Simulation summary

Task: estimate the CCSD(T)//ωB97X-D3(BJ) result for dissociative electron ionization of gas-phase BBr$_3$(py) in which the charge goes to the released pyridine, with neutral BBr$_3$ and 2 outgoing electrons (py: pyridine) (remark: not checked against measurements).
Answer: thermochemical reaction threshold ΔE(0 K) 10.48 eV

Task: estimate the harmonic transition-state theory on RPBE//rev-vdW-DF2 result for the Co(CO)$_3$(NO)* → Co(CO)$_2$(NO)* + CO* step on a mixed Co/Si-terminated CoSi(100) slab carrying 4.3 co-adsorbed I per nm² (slab cell with a surface area of 1.17 nm²) (remark: the surface itself rearranges; an adsorbed state may be short-lived; the barrier may be far too high, as the top wasn't joined to the reactant; no saddle, as the path falls straight to the products; may be too fast, as any rise to the separated fragments isn't counted; the reactant is unbound in this method, so this means little).
Answer: log10 k$_{fwd}$ (s⁻¹) at 200 °C 5.6, log10 k$_{fwd}$ (s⁻¹) at 300 °C 6.8 and log10 k$_{fwd}$ (s⁻¹) at 400 °C 7.7

Q: What does r2SCAN on r2SCAN+rVV10 geometries give for 2H-phase WS$_2$ (P63/mmc) with 6.25% substitution of I for S (dopant density 2.3×10²¹ cm⁻³) (bulk layered host at its undoped r2SCAN+rVV10 lattice constants, regularly spaced neutral dopants, without spin-orbit effects) (remark: not checked against measurements)?
A: The doping-induced energy shift of the bottom level of the split CB edge manifold is -0.507 eV, the CB-edge spectral weight in the lowest split level is 28 %, the change in energy on doping of the second-lowest level arising from the conduction band edge splitting is -0.148 eV and the fraction of conduction-band-edge spectral weight in the second lowest of the split levels is 54 %.

Q: What does LDA on r2SCAN+rVV10 geometries give for a free-standing (-111) film of 6 cation layers cut from monoclinic (P21/c) ZrO2 (bare, doped with 2 Sc for Zr and 1 O vacancy per 44 Å² cell, dopants in the middle layers) (remark: not checked against measurements)?
A: The energy of solution of Sc from cubic bixbyite Sc$_2$O$_3$, releasing monoclinic ZrO$_2$ is 0.802 eV per Sc and the doping-induced change in vacuum-level offset (absolute value) is 0.11 eV.

Task: estimate the r2SCAN on r2SCAN+rVV10 geometries result for a surface O atom (bonded to H and Si, and to Ga of the adsorbate; donating an H bond to O; 0.3 Å below the adsorbate-free surface's top heavy atom) beside intact adsorbed GaMe2Cl on silanol-terminated SiO$_2$ (α-cristobalite, (101) face) with 4.9 single ≡Si–OH sites per nm² (adsorbate coverage of 0.61 per nm²).
Answer: net Bader charge of the oxygen atom in the ground state -1.49 e and q$_{Bader}$(O) with the core hole (hole charge included) -0.91 e

Q: What does r2SCAN+rVV10 give for AsH3 adsorbed on fluorinated rutile SnO2(110), with 4.7 terminal F and 4.7 bridging F per nm² (coverage 0.78 per nm², intact) (remark: not checked against measurements; depends on the slab's thickness)?
A: The electronic adsorption energy ΔE$_{ads}$, exothermic negative is -0.38 eV.

Q: What does transition-state theory on PBEsol give for a single Au adatom at a B step (with a triangular microfacet) of Ti(0001) (remark: the same calculation in r2SCAN+rVV10 missed its lab check on barriers)?
A: The rate constant k(25 °C) per path for terrace hops is 6.1e+10 s⁻¹.

Q: What does r2SCAN with HSE06 band edges give for iron at an interstitial site in tungsten trioxide in P2$_1$/c (remark: a lower state may be missing; less sure for a partly filled d or f shell; a charge may not be stable; the host's gap is unsure)?
A: The (4+/3+) charge transition level above the VBM is 0.84 eV and the (4+/3+) charge transition level below the CBM is 2.26 eV.

Task: estimate the harmonic transition-state theory on RPBE//rev-vdW-DF2 result for the reaction CH3OH* → CH2OH* + H* on Si-terminated HfSi(210) (axes b < c < a).
Answer: log10 k$_{fwd}$ (s⁻¹) at 200 °C -2.4, log10 k$_{fwd}$ (s⁻¹) at 300 °C 0.1, log10 k$_{fwd}$ (s⁻¹) at 400 °C 1.9, log10 of the reverse rate coefficient in s⁻¹ per surface site at 300 °C, for unit coverages of the reacting species 8.2 and log10 of the probability of reaction per surface impingement from the gas at 300 °C -11.1

Q: What does r2SCAN+rVV10 give for a shorted capacitor of polar (Pca21) Hf0.5Zr0.5O2 (001) between W(110) electrodes (8 cation planes thick, ordered alloy, bcc W strained to fit the film, abrupt single-domain model, polarization counted from cubic fluorite, polarized from bottom to top, with one added O atom between cation planes 5 and 6 from the bottom, one per 79 Å², neutral cell, planes counted from the interface that the polarization points away from) (remark: not checked against measurements)?
A: The local density of states at the Fermi energy in cation plane 7 is 0.0089 per eV per cation and the local density of states at the Fermi energy in cation plane 8 is 0.19 per eV per cation.

Task: estimate the G0W0@ωB97X-D3(BJ)//ωB97X-D3(BJ) result for gaseous B(CH2SiMe3)Cl2 (name: dichloro(trimethylsilylmethyl)borane).
Answer: binding energy of occupied level 1, counted from the highest, with levels of like energy grouped 10.8 eV, binding energy of occupied level 2, counted from the highest, with levels of like energy grouped 11.1 eV, binding energy of occupied level 3, counted from the highest, with levels of like energy grouped 11.4 eV, binding energy of occupied level 4, counted from the highest, with levels of like energy grouped 11.9 eV, binding energy of occupied level 5, counted from the highest, with levels of like energy grouped 13.1 eV and binding energy of occupied level 6, counted from the highest, with levels of like energy grouped 13.6 eV

Q: What does optB88-vdW//rev-vdW-DF2 give for the reaction Ni(acac)2* → Ni(CH3C(O)CHC(CH2)O)(acac)* + H* on Ni/Si-terminated NiSi(111) precovered with 1.3 acac per nm² (1.54 nm² cell, acac: acetylacetonate) (remark: the same calculation in rev-vdW-DF2 missed its lab check on clean surfaces' barriers)?
A: The energy barrier for the surface reaction from the adsorbed initial state is 1.19 eV and the transition-state energy referenced to the vapor-phase reactant is -0.95 eV.